Task: estimate the DFT-HSE06 result for a pair made of a Cd-on-Ga substitution and a Cd-on-Ga substitution (CdGa–CdGa) in cubic GaP (charge -1, spin 1/2, about C2v symmetry, nucleus: P with 4 Ga at 2.35 to 2.36 Å, 6.61 Å from the atom with the most spin, mean of 4 alike) (remark: the isotropic part lacks core polarization).
Answer: ³¹P A-tensor principal component of least magnitude 1.65 MHz, ³¹P principal hyperfine coupling constant (intermediate in magnitude) 1.71 MHz and largest-magnitude principal value of the ³¹P hyperfine tensor 17.5 MHz

Q: What does DFT-HSE06 give for a Ga-on-P substitution (GaP) in ZB InP (charge +3, spin 1/2, about Cs symmetry, nucleus: P with 4 In at 2.54 to 2.56 Å, 7.23 Å from the atom with the most spin, mean of 2 alike) (remark: this charge is never the stable one; the isotropic part lacks core polarization)?
A: The ³¹P A-tensor principal component of least magnitude is 13.1 MHz, the ³¹P principal hyperfine coupling constant (intermediate in magnitude) is 13.5 MHz and the largest-magnitude principal value of the ³¹P hyperfine tensor is 31.1 MHz.